First-principles data

triclinic BaNi2SiO6 [P1, no. 1] | r²SCAN+U | ΔHf: -2.09 eV/atom
Na8ZnMn2O3F8 [P3m1] | r²SCAN+U | ΔHf: -2.64 eV/atom
triclinic Na2Ti8RuVO22 [P1, no. 1] | r²SCAN+U | ΔHf: -2.78 eV/atom
cubic Zr3MnCo2O [Fd-3m, no. 227] | r²SCAN | ΔHf: -0.98 eV/atom